Calculated properties

A (100)-oriented surface of theta-Al2O3 (5.8 Å film) was studied in LDA, where its surface energy γ equals 0.88 J m-2. In experiments on Al2O3 (phase not stated), the mean surface energy is 0.905 J/m² (polycrystal).